Calculations on Mg₈Pd₂In (space group C2/m) with r2SCAN meta-GGA yield an average Mg Bader charge of 1.41 e, an average Pd Bader charge of -4.11 e and an average In Bader charge of -3.03 e. With r2SCAN meta-GGA, we obtain for Ni₆Ge₂As (space group P-62m) an average Ni Bader charge of 0.03 e, an average Ge Bader charge of 0.05 e and an average As Bader charge of -0.29 e. Calculations on Ni₂Rh₃Pt₄ (space group C2/m) with r2SCAN meta-GGA yield an average Ni Bader charge of 0.42 e, an average Rh Bader charge of 0.12 e and an average Pt Bader charge of -0.30 e. With r2SCAN+rVV10, we obtain for C₇H₁₇NO₂Si (space group P2₁) an average N Bader charge of -1.16 e, an average H Bader charge of 0.11 e, an average Si Bader charge of 2.92 e, an average C Bader charge of -0.15 e and an average O Bader charge of -1.29 e. Calculations on SrLa₃Bi₄ (space group P2/c) with r2SCAN+rVV10 yield an average Sr Bader charge of 1.39 e, an average La Bader charge of 1.55 e and an average Bi Bader charge of -1.51 e. Calculations on Ra₂Cu₂PuSe₅ (space group C2/m) with r2SCAN+rVV10 yield an average Ra Bader charge of 1.48 e, an average Cu Bader charge of 0.37 e, an average Pu Bader charge of 1.76 e and an average Se Bader charge of -1.09 e. Calculations on CeMg₂P₂ (space group P-3m1) with r2SCAN meta-GGA yield an average Ce Bader charge of 1.50 e, an average Mg Bader charge of 1.60 e and an average P Bader charge of -2.35 e. Calculations on CsMoCl6 (space group R3m) with r2SCAN+U+rVV10 yield an average Cs Bader charge of 0.89 e, an average Mo Bader charge of 2.18 e and an average Cl Bader charge of -0.51 e. Calculations on Cr₂CoRh₉ (space group P4/mmm) with r2SCAN meta-GGA yield an average Cr Bader charge of 1.03 e, an average Co Bader charge of 0.49 e and an average Rh Bader charge of -0.28 e. With r2SCAN+rVV10, we obtain for KCd₂SbBr₈ (space group P2/m) an average K Bader charge of 0.82 e, an average Cd Bader charge of 1.10 e, an average Sb Bader charge of 1.44 e and an average Br Bader charge of -0.56 e. Calculations on CdVO₃ (space group Pnma) with r2SCAN+U yield an average Cd Bader charge of 1.36 e, an average V Bader charge of 2.13 e and an average O Bader charge of -1.16 e. Calculations on Mn₂F₇ (space group C2/c) with r2SCAN+U+rVV10 yield an average Mn Bader charge of 2.14 e and an average F Bader charge of -0.61 e. Calculations on ScSb₂ (space group Pnma) with r2SCAN meta-GGA yield an average Sc Bader charge of 1.51 e and an average Sb Bader charge of -0.76 e. With r2SCAN+U, we obtain for KV(CO₃)(PO₄) (space group P2₁) an average K Bader charge of 0.91 e, an average V Bader charge of 2.29 e, an average C Bader charge of 2.33 e, an average P Bader charge of 3.90 e and an average O Bader charge of -1.35 e. With r2SCAN meta-GGA, we obtain for BiMnS₂Br (space group C2/m) an average Bi Bader charge of 1.36 e, an average Mn Bader charge of 1.31 e, an average S Bader charge of -0.99 e and an average Br Bader charge of -0.68 e. With r2SCAN meta-GGA, we obtain for Sr2Rh3CuAs4 (space group P-4m2) an average Sr Bader charge of 1.40 e, an average Rh Bader charge of -0.46 e, an average Cu Bader charge of 0.13 e and an average As Bader charge of -0.39 e. Calculations on MgCoSb (space group P4/nmm) with r2SCAN meta-GGA yield an average Mg Bader charge of 1.59 e, an average Co Bader charge of -0.54 e and an average Sb Bader charge of -1.05 e. With r2SCAN+rVV10, we obtain for Ca2PbSnCl8 (space group P2/m) an average Ca Bader charge of 1.61 e, an average Pb Bader charge of 1.36 e, an average Sn Bader charge of 1.38 e and an average Cl Bader charge of -0.75 e. Calculations on MnPt2Cu6 (space group C2/m) with r2SCAN meta-GGA yield an average Mn Bader charge of 0.92 e, an average Pt Bader charge of -0.79 e and an average Cu Bader charge of 0.11 e. Calculations on Y₂W₂Si₂C (space group C2/m) with r2SCAN meta-GGA yield an average Y Bader charge of 1.71 e, an average W Bader charge of 0.24 e, an average Si Bader charge of -1.05 e and an average C Bader charge of -1.81 e. With r2SCAN meta-GGA, we obtain for NiPd₂Pt (space group C2/m) an average Ni Bader charge of 0.43 e, an average Pd Bader charge of -0.05 e and an average Pt Bader charge of -0.34 e. Calculations on Sc₄RhPd₂Au (space group R-3m) with r2SCAN meta-GGA yield an average Sc Bader charge of 1.61 e, an average Rh Bader charge of -1.77 e, an average Pd Bader charge of -1.48 e and an average Au Bader charge of -1.69 e. With r2SCAN+rVV10, we obtain for CsTl5Br6 (space group C2/m) an average Cs Bader charge of 0.83 e, an average Tl Bader charge of 0.67 e and an average Br Bader charge of -0.70 e. Calculations on HfAgZn (space group P-6m2) with r2SCAN meta-GGA yield an average Hf Bader charge of 1.25 e, an average Ag Bader charge of -0.86 e and an average Zn Bader charge of -0.39 e. Calculations on Ni₅RhIn₃Sn₃ (space group Pmm2) with r2SCAN meta-GGA yield an average Ni Bader charge of -0.32 e, an average Rh Bader charge of -0.80 e, an average In Bader charge of 0.37 e and an average Sn Bader charge of 0.43 e. Calculations on KLiNp2Br8 (space group P-1) with r2SCAN+U yield an average K Bader charge of 0.85 e, an average Li Bader charge of 0.92 e, an average Np Bader charge of 2.01 e and an average Br Bader charge of -0.72 e. With r2SCAN+U, we obtain for K₄CaPu₃O₁₂ (space group Im-3m) an average K Bader charge of 0.86 e, an average Ca Bader charge of 1.63 e, an average Pu Bader charge of 2.69 e and an average O Bader charge of -1.09 e. With r2SCAN meta-GGA, we obtain for niobyl phosphate (space group Cc) an average Nb Bader charge of 2.95 e, an average P Bader charge of 3.91 e and an average O Bader charge of -1.37 e. Calculations on Fr₂In₃ (space group I4/mmm) with r2SCAN meta-GGA yield an average Fr Bader charge of 0.65 e and an average In Bader charge of -0.43 e. With r2SCAN+rVV10, we obtain for NaU₂O₂Br₆ (space group Immm) an average Na Bader charge of 0.91 e, an average U Bader charge of 2.49 e, an average O Bader charge of -1.12 e and an average Br Bader charge of -0.61 e. With r2SCAN+rVV10, we obtain for C₁₄H₉BrN₄O (space group C2/m) an average C Bader charge of 0.33 e, an average H Bader charge of 0.09 e, an average O Bader charge of -1.20 e, an average N Bader charge of -1.04 e and an average Br Bader charge of -0.01 e. With r2SCAN+rVV10, we obtain for Rb₆AuI₂Br₃ (space group C2/m) an average Rb Bader charge of 0.82 e, an average Au Bader charge of -0.80 e, an average I Bader charge of -0.81 e and an average Br Bader charge of -0.84 e.